RPA+rSE@PBEsol//r2SCAN+rVV10 predicts that H2O adsorbed on an amorphous SiO2 surface with 2.1 –OTMS and 2.1 OH per nm² (coverage 0.69 per nm², intact) (remark: not checked against measurements; distant slab atoms move, so it may depend on the cell's size; one small patch, and a learned potential made the glass; the surface is metastable, as it has a lower form) has an adsorption energy (negative if bound) of -0.57 eV.